DFT results

formula; case; method; remark; result
atomic N adsorbed on GaN(10-10), with one NH2 on each top Ga and one H on each top N; θ = 1.01 nm⁻²; RPBE-D3//r2SCAN+rVV10; "not checked against measurements; at best metastable, as a reacted form is lower in r2SCAN+rVV10"; "adsorption energy (negative if bound) -1.46 eV; ΔE_ads relative to ½ N2(g) 3.60 eV"
WF6/diamond(111) with 1 ML of H atop the surface C atoms; not dissociated, surface concentration 1.14E14 cm-2; rev-vdW-DF2//r2SCAN+rVV10; "not checked against measurements; the gap nearly closes, so it's sensitive to the cell and method"; adsorption energy (negative if bound) -0.38 eV
Cl2(ads) on surface-fluorinated monoclinic-phase ZrO2(-111) with 18.0 F per 100 Å²; not dissociated, surface concentration 0.75E14 cm-2; rev-vdW-DF2//r2SCAN+rVV10; "not checked against measurements; the surface is metastable, as it has a lower form"; adsorption energy (negative if bound) -0.28 eV
Al(dmap)I2 adsorbed on Al/Cu-terminated η2-CuAl(001) (axes b < c < a); dmap: 1-dimethylamino-2-propoxide; r2SCAN+rVV10//rev-vdW-DF2; "the same calculation in rev-vdW-DF2 missed its lab check; some starts fell apart, so it may be short-lived"; "adsorption energy E_ads (negative = bound) -2.58 eV; formation energy with respect to solid Al and gas-phase CH4, H2O, NH3, HI and H2 -1.47 eV"
OH on F-capped TiN(111), one full F layer on the next layer's N sites; not dissociated, surface concentration 1.08E14 cm-2; RPBE; "not checked against measurements; an idealized termination; at best metastable, as a reacted form is lower in r2SCAN+rVV10; a bond of the surface opens"; adsorption energy (negative if bound) -2.55 eV
MoO2Br adsorbed on tetragonal MoSi2(110) with mixed Mo/Si termination; -; rev-vdW-DF2; this method missed its lab check; "adsorption energy E_ads (negative = bound) -4.64 eV; formation energy w.r.t. Mo(s) + HBr(g) + H2O(g) + H2(g) -2.93 eV"
Ir(acac)(CO)2 adsorbed on Ir(211) precovered with 7.7 NH per nm²; 1.82 nm² cell, acac: acetylacetonate; optB88-vdW//rev-vdW-DF2; "the same calculation in rev-vdW-DF2 missed its lab check on clean surfaces; it may split as it lands"; "adsorption energy E_ads (negative = bound) -1.98 eV; adsorption energy difference from the bare surface (positive if weaker) 2.27 eV"
CH3/CoSi2(111) (Si termination, CO precoverage 3.6 nm⁻²); 1.12 nm² of surface per periodic cell; optB88-vdW//rev-vdW-DF2; the same calculation in rev-vdW-DF2 missed its lab check on clean surfaces; "adsorption energy E_ads (negative = bound) -2.47 eV; adsorption energy difference from the bare surface (positive if weaker) -0.15 eV"
CHF3 adsorbed on hydroxylated bixbyite In2O3(111), with 3.4 bridging OH per nm²; coverage 0.56 per nm², intact; RPBE-D3//r2SCAN+rVV10; not checked against measurements; adsorption energy (negative if bound) -0.41 eV
EtOH adsorbed on Ge(100)-(2×1), with one SH and one H on each dimer, and every SH on the same side of the row; not dissociated, surface concentration 0.78E14 cm-2; r2SCAN+rVV10; not checked against measurements; adsorption energy (negative if bound) -0.56 eV
CH3C(=NCH3)NHCH3 adsorbed on RuAl(110) with mixed Al/Ru termination; HMe-amd: N,N'-dimethylacetamidine; r2SCAN+rVV10//rev-vdW-DF2; "the same calculation in rev-vdW-DF2 missed its lab check; the slab's lower magnetic state isn't used"; "adsorption energy E_ads (negative = bound) -2.29 eV; energy of formation from CH4(g), NH3(g) and H2(g) 2.85 eV"
CH3C(CH2)CH3 adsorbed on Hf/N-terminated HfN(100); -; RPBE//rev-vdW-DF2; the same calculation in rev-vdW-DF2 missed its lab check; "adsorption energy E_ads (negative = bound) -0.03 eV; energy of formation from CH4(g) and H2(g) 3.65 eV"